First-principles data

crystal, space group, system, method, result
GaBAs2, R3m, cell parameters taken from GaBP2, DFT (PBE), mean nearest-neighbour distance 2.103 Å; first-shell ⟨d⟩ at the As site 2.143 Å
HfTaS2Te2, -, "sheet, +1% biaxial strain in its plane", r2SCAN meta-GGA, mean nearest-neighbour distance 2.605 Å; vertical height h between the lowest and highest atoms 3.754 Å; shortest Te–neighbor distance in the first coordination shell 2.823 Å; longest Te–neighbour distance in the first coordination sphere 2.875 Å